Computed values

Q: What does transition-state theory on r2SCAN+rVV10 give for the reaction Ru(tmm)(CO)3 → Ru(tmm)(CO)2* + CO* (Ru(tmm)(CO)3 = tricarbonyl(trimethylenemethane)ruthenium) at a full inhibitor layer of diethyl disulfide (bound by Et2S2 → 2 C2H5S*; 2.5 per nm²), less one molecule per cell, on bare Ru(0001) (1.57 nm² cell, gas at 10 Pa) (remark: not checked against measurements; from a constrained structure, not a true saddle; the inhibitors move aside, over an unknown barrier; with estimated vibrations)?
A: The log10 of the net rate per site in s⁻¹, ignoring competing reactions (150 °C) is 4.2, the log10 of the net rate per site in s⁻¹, ignoring competing reactions (250 °C) is 4.2 and the log10 of the net rate per site in s⁻¹, ignoring competing reactions (350 °C) is 4.1.

Q: What does transition-state theory on r2SCAN+rVV10 give for the reaction Hf(NMe2)4 → C8H23HfN4* + H* (by C-H scission; Hf(NMe2)4 = tetrakis(dimethylamido)hafnium) at a full inhibitor layer of aniline (bound by aniline → C6H6N* + ½ H2; 2.7 per nm²), less one molecule per cell, on clean tungsten (110) surface (10 Pa gas pressure, 1.48 nm² cell) (remark: not checked against measurements; assumes that the H is carried off; with estimated vibrations)?
A: The log10 of the net rate per site in s⁻¹, ignoring competing reactions (150 °C) is -0.6, the log10 of the net rate per site in s⁻¹, ignoring competing reactions (250 °C) is -1.8 and the log10 of the net rate per site in s⁻¹, ignoring competing reactions (350 °C) is -2.6.

Task: estimate the optB88-vdW//r2SCAN+rVV10 result for the reaction Ru(tmm)(CO)3 → Ru(tmm)(CO)2* + CO (Ru(tmm)(CO)3 = tricarbonyl(trimethylenemethane)ruthenium) on β-Si₃N₄(0001) functionalized with Si-H (6.0 nm⁻²) and NH (6.0 nm⁻²) (1.50 nm² supercell) (remark: not checked against measurements).
Answer: reaction energy (from the separated reactants to the separated products) 0.94 eV

Task: estimate the r2SCAN+rVV10 result for the reaction O-[C3H9Si]* + MoCl5 → O-MoCl4* + [C3H9Si]Cl at a full inhibitor layer of (dimethylamino)trimethylsilane (bound by SiMe3(NMe2) + H* → SiC3H9* + C2H7N; 3.3 per nm²), less one molecule per cell, on Si0.5Ge0.5(100), with OH on each dimer's Si and H on its Ge, on alternate sides of the row (1.22 nm² cell) (remark: an electron may have moved between the precursor and the surface; one random arrangement of the alloy).
Answer: reacting Si-Cl distance at the transition state 2.50 Å, reacting Mo-O distance at the transition state 2.22 Å, reacting Si-O distance at the transition state 2.05 Å and reacting Mo-Cl distance at the transition state 2.37 Å

Task: estimate the transition-state theory on HSE06-D3(BJ)//r2SCAN+rVV10 result for the reaction O-H* + MoCl5 → O-MoCl4* + HCl at a full inhibitor layer of FC6H4NH2 (bound by FC6H4NH2 + OH* → C6H5NF* + H2O; 3.6 per nm²) on amorphous Al₂O₃ with 7.2×10¹⁴ OH/cm² (10 Pa gas pressure, 1.11 nm² cell) (remark: not checked against measurements; from a constrained structure, not a true saddle; one patch of a glass that a learned potential made; the adsorbed precursor is ionized, so this holds only at about one per cell; the slab has a lower form; with estimated vibrations).
Answer: log10 of the rate constant of the reaction from the adsorbed state in s⁻¹ (400 °C) -5.6

Q: What does rev-vdW-DF2//r2SCAN+rVV10 give for the reaction [C2H5S]* + Ru(tmm)(CO)3 → [C2H5S]Ru(tmm)(CO)2* + CO (Ru(tmm)(CO)3 = tricarbonyl(trimethylenemethane)ruthenium) at a full inhibitor layer of diethyl disulfide (bound by Et2S2 → 2 C2H5S*; 2.8 per nm²) on bare TiN(100) surface (1.78 nm² supercell) (remark: not checked against measurements; a higher saddle may lie on the way; from a constrained structure, not a true saddle)?
A: The transition-state energy (relative to the separated reactants) is 2.31 eV.

Task: estimate the rev-vdW-DF2//r2SCAN+rVV10 result for the reaction [C4H10O3P]* + Ru(tmm)(CO)3 → [C4H10O3P]Ru(tmm)(CO)2* + CO (Ru(tmm)(CO)3 = tricarbonyl(trimethylenemethane)ruthenium) at a full inhibitor layer of butylphosphonic acid (bound by BuPO3H2 + OH* → PC4H10O3* + H2O; 4.7 per nm²), less one molecule per cell, on amorphous Ta₂O₅ with 4.7×10¹⁴ OH/cm² (1.27 nm² supercell) (remark: not checked against measurements; one patch of a glass that a learned potential made; the reference layer relaxed to a lower form; the slab has a lower form).
Answer: reaction energy (from the separated reactants to the adsorbed products) 1.48 eV

Q: What does RPBE//r2SCAN+rVV10 give for the reaction MoCl5 → MoCl4* + Cl* on bare β-Mo2N(001) (1.44 nm² supercell) (remark: not checked against measurements; its electronic state is in doubt; r2SCAN+rVV10's magnetism here may be an artefact; the slab has a lower form)?
A: The reaction energy (from the separated reactants to the adsorbed products, with the surface annealed) is -4.62 eV.

Q: What does transition-state theory on r2SCAN+rVV10 give for the reaction Mo(NMe2)3* + H2 → MoH(NMe2)2* + HNMe2 on wurtzite CoO(0001) with 5.7 bridging OH per nm² (a model of cobalt's native oxide), carrying the product of O-H* + Mo(NMe2)4 → O-Mo(NMe2)3* + HNMe2 (10 Pa gas pressure, 1.40 nm² cell) (remark: not checked against measurements; a higher saddle may lie on the way; its electronic state is in doubt; the precursor's own reaction is doubtful; the reference surface relaxed to a lower form)?
A: The log10 of the net rate per site in s⁻¹, ignoring competing reactions (150 °C) is -5.0, the log10 of the net rate per site in s⁻¹, ignoring competing reactions (250 °C) is -3.5, the log10 of the net rate per site in s⁻¹, ignoring competing reactions (350 °C) is -2.5 and the log10 of the net rate per site in s⁻¹, ignoring competing reactions (450 °C) is -1.8.

Task: estimate the transition-state theory on optB88-vdW//r2SCAN+rVV10 result for the reaction Mo(CO)2(NO)* + H2 → MoH(CO)2(NO)* + H* (with that H on an atom that held the fragment) on amorphous SiO2 with 4.1 OH per nm², carrying the product of O-H* + Mo(MeCp)(CO)2(NO) → O-Mo(CO)2(NO)* + MeCpH (1.45 nm² cell, gas at 10 Pa) (remark: not checked against measurements; one patch of a glass that a learned potential made; the product can fall back, so it assumes a further step that takes 1 s; the slab has a lower form; with estimated vibrations).
Answer: log10 of the net rate per site in s⁻¹, ignoring competing reactions (150 °C) -19.5, log10 of the net rate per site in s⁻¹, ignoring competing reactions (250 °C) -17.8, log10 of the net rate per site in s⁻¹, ignoring competing reactions (350 °C) -16.7 and log10 of the net rate per site in s⁻¹, ignoring competing reactions (450 °C) -15.9

Q: What does transition-state theory on ωB97M-V//r2SCAN+rVV10 give for the reaction Si2H6 → SiH3* + SiH3* on amorphous HfO2 with 6.7 OH per nm² (1.19 nm² cell, gas at 10 Pa) (remark: r2SCAN+rVV10 missed its lab check on sticking probabilities; one patch of a glass that a learned potential made; other bonds change too; the product can fall back, so it assumes a further step that takes 1 s; with estimated vibrations)?
A: The log10 of the net rate per site in s⁻¹, ignoring competing reactions (150 °C) is -6.2, the log10 of the net rate per site in s⁻¹, ignoring competing reactions (250 °C) is -7.6, the log10 of the net rate per site in s⁻¹, ignoring competing reactions (350 °C) is -8.6 and the log10 of the net rate per site in s⁻¹, ignoring competing reactions (450 °C) is -9.2.

Task: estimate the optB88-vdW//r2SCAN+rVV10 result for bis(cyclopentadienyl)dimethylhafnium adsorbed on a full inhibitor layer of acetic acid (bound by AcOH → C2H3O2* + ½ H2; 6.7 per nm²) on clean copper (111) surface (1.48 nm² supercell) (remark: not checked against measurements).
Answer: molecular adsorption energy (negative if bound) -0.59 eV